Calculated properties

At the DFT-PBEsol level, YSc4In3N8 (Pm, monoclinic) (+2% biaxial strain in the (001) plane) shows a hole mass (harmonic mean over directions) of 0.514 m_e, an energy relative to the unstrained cell of 11.85 meV/atom and a mean in-plane stress, positive in tension of 7.791 GPa.